DFT results

PBEsol run on stannite copper manganese tin selenide, +2% (001) biaxial strain, out-of-plane dimension fixed finished: minimum optical phonon frequency ω_min at the Γ point (imaginary modes negative) = 58.26 cm⁻¹
SevenNet-0 (machine-learned potential) run on Ca₂ZnCd₃Ga₂Al₂ (space group C2, No. 5), shear strain of +0.75% between the [001] and [010] directions finished: minimum optical phonon frequency ω_min at the Γ point (imaginary modes negative) = 33.76 cm⁻¹
r2SCAN run on LaZnSi (lanthanum zinc silicide) (space group P6₃/mmc, No. 194) finished: minimum optical phonon frequency ω_min at the Γ point (imaginary modes negative) = 102.4 cm⁻¹
N12 run on Cu4SnGeS6 (space group Cm), +3% biaxial strain in the (100) plane finished: minimum optical phonon frequency ω_min at the Γ point (imaginary modes negative) = 55.60 cm⁻¹
HSE06 run on CsCdTlF4 (space group I4mm) finished: minimum optical phonon frequency ω_min at the Γ point (imaginary modes negative) = -50.96 cm⁻¹
PBEsol run on CaV2O6 (space group C2/m), -1.5% biaxial strain in the (001) plane finished: minimum optical phonon frequency ω_min at the Γ point (imaginary modes negative) = 99.35 cm⁻¹, relative permittivity εr (electronic contribution, averaged over directions) = 3.891, static refractive index n(0) averaged over directions = 1.972
PBEsol run on TiFeNiAl (space group F-43m), +1.5% biaxial strain in the (001) plane finished: minimum optical phonon frequency ω_min at the Γ point (imaginary modes negative) = 210.6 cm⁻¹
PBEsol run on BaCa₂S₃ (barium calcium sulfide) (space group Immm, No. 71) finished: minimum optical phonon frequency ω_min at the Γ point (imaginary modes negative) = -64.18 cm⁻¹
r2SCAN run on MgLu₂GeO₆ (space group R3, No. 146), biaxially strained by -2.4% in the (0001) plane finished: minimum optical phonon frequency ω_min at the Γ point (imaginary modes negative) = 131.4 cm⁻¹, relative permittivity εr (electronic contribution, averaged over directions) = 3.820, static refractive index n(0) averaged over directions = 1.954, optical birefringence (extraordinary minus ordinary) = -0.026
PBEsol run on LaCu₅F₈ (lanthanum copper fluoride) (space group I4̄m2, No. 119) finished: minimum optical phonon frequency ω_min at the Γ point (imaginary modes negative) = -75.55 cm⁻¹
PBEsol run on BaSrMo2O8 (space group Pm), +0.8% biaxial strain in the (100) plane finished: minimum optical phonon frequency ω_min at the Γ point (imaginary modes negative) = 41.60 cm⁻¹
PBEsol run on TaWRu4Ag2 (space group C2/m) finished: minimum optical phonon frequency ω_min at the Γ point (imaginary modes negative) = -44.18 cm⁻¹
HSE06 run on Pb₃MoO₆ (lead molybdenum oxide) (space group R3̄, No. 148) finished: minimum optical phonon frequency ω_min at the Γ point (imaginary modes negative) = -107.0 cm⁻¹
HSE06 run on intermetallic MgNbCu₄ (space group F4̄3m, No. 216) finished: minimum optical phonon frequency ω_min at the Γ point (imaginary modes negative) = 87.01 cm⁻¹
MACE-MPA-0+D3(BJ) (machine-learned potential) run on Ba₃Sc₄O₉ (barium scandium oxide) (space group R3̄, No. 148) finished: minimum optical phonon frequency ω_min at the Γ point (imaginary modes negative) = 59.48 cm⁻¹
PET-OMAD-S (machine-learned potential) run on Al5N2P3 (space group R3m), -1.6% uniaxial strain along [11-20] finished: minimum optical phonon frequency ω_min at the Γ point (imaginary modes negative) = 66.01 cm⁻¹
r2SCAN run on Ga₄P₃As (space group P3m1, No. 156), biaxially strained by -0.5% in the (112̄0) plane finished: minimum optical phonon frequency ω_min at the Γ point (imaginary modes negative) = 58.65 cm⁻¹, relative permittivity εr (electronic contribution, averaged over directions) = 9.545, static refractive index n(0) averaged over directions = 3.090
SevenNet-l3i5 (machine-learned potential) run on KRbNaInF₆ (space group F4̄3m, No. 216) finished: minimum optical phonon frequency ω_min at the Γ point (imaginary modes negative) = -66.90 cm⁻¹
PET-MAD-S 1.6 (machine-learned potential) run on Ca₂Au₃Si (calcium gold silicide) (space group R3̄m, No. 166) finished: minimum optical phonon frequency ω_min at the Γ point (imaginary modes negative) = 38.69 cm⁻¹
PBEsol run on Cd₂Pb₂BiAs₃ (cadmium lead bismuth arsenide) (space group C2, No. 5) finished: minimum optical phonon frequency ω_min at the Γ point (imaginary modes negative) = 26.53 cm⁻¹
AM05 run on RbLi₂F₃ (rubidium lithium fluoride) (space group Immm, No. 71) (remark: doubtful: it relaxed to a cell whose proportions differ from the given one's by over 8%) finished: minimum optical phonon frequency ω_min at the Γ point (imaginary modes negative) = 85.27 cm⁻¹
BEEF-vdW run on SiGe (space group Fmmm, No. 69), at 3 gigapascals finished: minimum optical phonon frequency ω_min at the Γ point (imaginary modes negative) = 110.4 cm⁻¹
r2SCAN run on Ga₃PAsSb (space group C222₁, No. 20) finished: minimum optical phonon frequency ω_min at the Γ point (imaginary modes negative) = 69.09 cm⁻¹, average lattice thermal conductivity at 300 K = 22.95 W m⁻¹ K⁻¹, orientation-averaged phonon thermal conductivity at 300 K for isotopically pure material = 23.50 W m⁻¹ K⁻¹
r2SCAN run on SrCaAl₄O₈ (strontium calcium aluminum oxide) (space group F4̄3m, No. 216) finished: minimum optical phonon frequency ω_min at the Γ point (imaginary modes negative) = 177.4 cm⁻¹, relative permittivity εr (electronic contribution, averaged over directions) = 3.211, static refractive index n(0) averaged over directions = 1.792, optical birefringence (extraordinary minus ordinary) = 0.000
PBEsol run on H₄PbNCl₃ (space group R3, No. 146) finished: minimum optical phonon frequency ω_min at the Γ point (imaginary modes negative) = 60.86 cm⁻¹, relative permittivity εr (electronic contribution, averaged over directions) = 3.641, static refractive index n(0) averaged over directions = 1.908, optical birefringence (extraordinary minus ordinary) = 0.099
PBEsol run on GaAlB2P4 (space group Cm) finished: minimum optical phonon frequency ω_min at the Γ point (imaginary modes negative) = 95.68 cm⁻¹
PBEsol run on RbSeO₄ (space group P1̄, No. 2), lattice parameters set to KSeO₄ values finished: minimum optical phonon frequency ω_min at the Γ point (imaginary modes negative) = 40.43 cm⁻¹
SevenNet-0 (machine-learned potential) run on LuVS₄ (lutetium vanadium sulfide) (space group C2/c, No. 15) finished: minimum optical phonon frequency ω_min at the Γ point (imaginary modes negative) = 63.83 cm⁻¹
HSE06 run on CsRb2NbSe3Te (space group Cm), +3% uniaxial strain along [010] finished: minimum optical phonon frequency ω_min at the Γ point (imaginary modes negative) = 22.45 cm⁻¹
r2SCAN run on Ag₂BiGaSe₄ (silver bismuth gallium selenide) (space group I4̄, No. 82) finished: minimum optical phonon frequency ω_min at the Γ point (imaginary modes negative) = 14.43 cm⁻¹, relative permittivity εr (electronic contribution, averaged over directions) = 8.415, static refractive index n(0) averaged over directions = 2.901
LDA run on purple plague (gold dialuminide) (space group Fm3̄m, No. 225), biaxially strained by +2.4% in the (001) plane finished: minimum optical phonon frequency ω_min at the Γ point (imaginary modes negative) = 220.0 cm⁻¹
PBEsol run on HfZrAg₂Cu₂Al₂ (space group P4̄m2, No. 115) finished: minimum optical phonon frequency ω_min at the Γ point (imaginary modes negative) = 41.90 cm⁻¹, phonon contribution to the basal-plane electrical resistivity at 300 K = 24.00 micro-ohm cm, c-axis ρe-ph at 300 K = 25.05 micro-ohm cm, EPC constant λ = 0.483, mean free path of electrons at 300 K = 5.450 nm